{"compound": "Mn₃Ga₄ (101̄1)", "space_group": "R3̄m, No. 166", "system": "3.5 Å thick film", "method": "r²SCAN", "mean distance to the nearest neighbour [Å]": 2.561, "distance between the film's outermost nuclei [Å]": 2.735, "shortest distance between two atoms [Å]": 2.525}
{"compound": "PdCrO₄ (100)", "space_group": "I4₁md, No. 109", "system": "9.5 Å thick film", "method": "r²SCAN", "mean distance to the nearest neighbour [Å]": 1.847, "distance between the film's outermost nuclei [Å]": 8.778, "shortest distance between two atoms [Å]": 1.666}
{"compound": "TiCo₄Ge₆", "system": "(100)-oriented film, thickness t ≈ 9 Å (ordered-cell indices), Pd substitution at the outermost Co sites", "method": "PBEsol", "mean distance to the nearest neighbour [Å]": 2.361, "height between the outermost atoms [Å]": 8.612, "distance from a replaced site to the nearest atom of the rest of the film [Å]": 2.372}
{"compound": "Ca₂Ni₂Ge (010)", "space_group": "C2/c, No. 15", "system": "11.0 Å thick film", "method": "r²SCAN", "mean distance to the nearest neighbour [Å]": 2.556, "distance between the film's outermost nuclei [Å]": 9.897, "shortest distance between two atoms [Å]": 2.264}
{"compound": "Sc₄AgZn₂Al (101̄0)", "space_group": "R3̄m, No. 166", "system": "5.5 Å thick film", "method": "r²SCAN", "mean distance to the nearest neighbour [Å]": 2.820, "distance between the film's outermost nuclei [Å]": 4.781, "shortest distance between two atoms [Å]": 2.753}
{"compound": "ordered InP₀.₂₅As₀.₇₅ (100)", "space_group": "Pmn2₁, No. 31", "system": "8.5 Å thick film", "method": "HSE06", "mean distance to the nearest neighbour [Å]": 2.588, "distance between the film's outermost nuclei [Å]": 7.061, "shortest distance between two atoms [Å]": 2.519}
{"compound": "ordered PdSe₀.₅S₁.₅ (100)", "space_group": "P2₁, No. 4", "system": "11.5 Å thick film", "method": "r²SCAN", "mean distance to the nearest neighbour [Å]": 2.209, "distance between the film's outermost nuclei [Å]": 10.36, "shortest distance between two atoms [Å]": 2.066}
{"compound": "CrMn₂Co (110)", "space_group": "P4/mmm, No. 123", "system": "4.0 Å thick film", "method": "PBEsol", "remark": "doubtful", "mean distance to the nearest neighbour [Å]": 2.352, "distance between the film's outermost nuclei [Å]": 2.030, "shortest distance between two atoms [Å]": 2.339}
{"compound": "L12 YPd₃ (111)", "system": "7.0 Å thick film", "method": "r²SCAN", "mean distance to the nearest neighbour [Å]": 2.855, "distance between the film's outermost nuclei [Å]": 4.763, "shortest distance between two atoms [Å]": 2.846}
{"compound": "NaLiNb2Se4", "space_group": "P-3m1", "system": "(10-10) surface, 15.1 Å film", "method": "r²SCAN", "mean distance to the nearest neighbour [Å]": 2.636, "distance between the film's outermost nuclei [Å]": 14.58, "shortest distance between two atoms [Å]": 2.509}
{"compound": "VMoRu (100)", "space_group": "P4/nmm, No. 129", "system": "12.1 Å thick film", "method": "r²SCAN", "mean distance to the nearest neighbour [Å]": 2.476, "distance between the film's outermost nuclei [Å]": 10.51, "shortest distance between two atoms [Å]": 2.280}
{"compound": "Ba9Ga4", "space_group": "I4/m", "system": "(001) surface, 8.4 Å film", "method": "r²SCAN", "mean distance to the nearest neighbour [Å]": 3.360, "distance between the film's outermost nuclei [Å]": 7.128, "shortest distance between two atoms [Å]": 3.285}
{"compound": "Nb₂MoNi (110)", "space_group": "P4/mmm, No. 123", "system": "4.5 Å thick film", "method": "r²SCAN", "mean distance to the nearest neighbour [Å]": 2.513, "distance between the film's outermost nuclei [Å]": 2.198, "shortest distance between two atoms [Å]": 2.492}
{"compound": "CrFeCo₂ (100)", "space_group": "I4̄m2, No. 119", "system": "6.9 Å thick film", "method": "PBEsol", "remark": "doubtful", "mean distance to the nearest neighbour [Å]": 2.387, "distance between the film's outermost nuclei [Å]": 5.237, "shortest distance between two atoms [Å]": 2.359}
{"compound": "Mg₂Au₂Ag₃ (100)", "space_group": "C2/m, No. 12", "system": "4.4 Å thick film", "method": "r²SCAN", "mean distance to the nearest neighbour [Å]": 2.750, "distance between the film's outermost nuclei [Å]": 3.316, "shortest distance between two atoms [Å]": 2.718}
{"compound": "Ti₃AgS₆ (112̄0)", "space_group": "R3̄, No. 148", "system": "5.8 Å thick film", "method": "r²SCAN", "mean distance to the nearest neighbour [Å]": 2.344, "distance between the film's outermost nuclei [Å]": 5.553, "shortest distance between two atoms [Å]": 2.284}
{"compound": "CuCdAlS₃ (010)", "space_group": "Cm, No. 8", "system": "3.8 Å thick film", "method": "HSE06", "mean distance to the nearest neighbour [Å]": 2.238, "distance between the film's outermost nuclei [Å]": 2.710, "shortest distance between two atoms [Å]": 2.173}
{"compound": "ordered Mg₀.₂₅Hg₀.₅Zn₀.₂₅Te (112̄0)", "space_group": "R3m, No. 160", "system": "9.0 Å thick film", "method": "HSE06", "mean distance to the nearest neighbour [Å]": 2.711, "distance between the film's outermost nuclei [Å]": 7.507, "shortest distance between two atoms [Å]": 2.611}
{"compound": "Sc₂CoGa (110)", "space_group": "Fm3̄m, No. 225", "system": "9.0 Å thick film", "method": "PBEsol", "remark": "not the ground state", "mean distance to the nearest neighbour [Å]": 2.539, "distance between the film's outermost nuclei [Å]": 7.160, "shortest distance between two atoms [Å]": 2.448}
{"compound": "SrCuMnSe₃ (010)", "space_group": "P2₁/m, No. 11", "system": "3.9 Å thick film", "method": "PBEsol", "mean distance to the nearest neighbour [Å]": 2.469, "distance between the film's outermost nuclei [Å]": 3.138, "shortest distance between two atoms [Å]": 2.295}
{"compound": "Ca2WO5", "space_group": "C2", "system": "(001) surface, 10.7 Å film", "method": "HSE06", "mean distance to the nearest neighbour [Å]": 1.948, "distance between the film's outermost nuclei [Å]": 8.692, "shortest distance between two atoms [Å]": 1.780}
{"compound": "MoPt₂SiGe₂ (010)", "space_group": "Pmc2₁, No. 26", "system": "9.3 Å thick film", "method": "r²SCAN", "mean distance to the nearest neighbour [Å]": 2.461, "distance between the film's outermost nuclei [Å]": 7.943, "shortest distance between two atoms [Å]": 2.363}
{"compound": "HfRhAs", "space_group": "Pnma", "system": "(001) surface, 11.3 Å film", "method": "r²SCAN", "mean distance to the nearest neighbour [Å]": 2.566, "distance between the film's outermost nuclei [Å]": 9.898, "shortest distance between two atoms [Å]": 2.449}
{"compound": "ordered Mg₂Si₀.₂₅Sn₀.₇₅", "system": "(111)-oriented film, ca. 12 Å thick, outermost magnesium exchanged for zinc", "method": "PBEsol", "mean distance to the nearest neighbour [Å]": 2.749, "height between the outermost atoms [Å]": 8.281, "distance from a replaced site to the nearest atom of the rest of the film [Å]": 2.592}
{"compound": "Ba2HfSe4", "space_group": "I4/mmm", "system": "(100) surface, 10.2 Å film", "method": "HSE06", "mean distance to the nearest neighbour [Å]": 2.767, "distance between the film's outermost nuclei [Å]": 8.322, "shortest distance between two atoms [Å]": 2.482}
{"compound": "InAlAsSb", "space_group": "Pmmn", "system": "(100) surface, 17.5 Å film", "method": "PBEsol", "mean distance to the nearest neighbour [Å]": 2.724, "distance between the film's outermost nuclei [Å]": 15.70, "shortest distance between two atoms [Å]": 2.543}
{"compound": "Pb₂CdSnTe₄ (112̄0)", "space_group": "R3m, No. 160", "system": "8.9 Å thick film", "method": "HSE06", "mean distance to the nearest neighbour [Å]": 2.949, "distance between the film's outermost nuclei [Å]": 7.558, "shortest distance between two atoms [Å]": 2.832}
{"compound": "VMo₃", "system": "(010)-oriented film, roughly 9 Å in thickness, a {110} face of the cubic parent, outermost vanadium substituted with tantalum", "method": "PBEsol", "mean distance to the nearest neighbour [Å]": 2.641, "height between the outermost atoms [Å]": 6.659, "distance from a replaced site to the nearest atom of the rest of the film [Å]": 2.726}
{"compound": "RhZn₂Ga (0001)", "space_group": "P6₃/mmc, No. 194", "system": "15.8 Å thick film", "method": "r²SCAN", "mean distance to the nearest neighbour [Å]": 2.496, "distance between the film's outermost nuclei [Å]": 14.23, "shortest distance between two atoms [Å]": 2.416}
{"compound": "CoSn₂", "system": "(100)-oriented film, ca. 13 Å thick, outermost tin exchanged for scandium", "method": "PBEsol", "mean distance to the nearest neighbour [Å]": 2.511, "height between the outermost atoms [Å]": 11.34, "distance from a replaced site to the nearest atom of the rest of the film [Å]": 2.376}
{"compound": "Cs₂N₃Br (100)", "space_group": "P4/mbm, No. 127", "system": "12.5 Å thick film", "method": "HSE06", "mean distance to the nearest neighbour [Å]": 2.269, "distance between the film's outermost nuclei [Å]": 11.04, "shortest distance between two atoms [Å]": 1.162}
{"compound": "HfZr2N", "space_group": "R-3m", "system": "(11-20) surface, 8.0 Å film", "method": "r²SCAN", "mean distance to the nearest neighbour [Å]": 2.396, "distance between the film's outermost nuclei [Å]": 6.393, "shortest distance between two atoms [Å]": 2.085}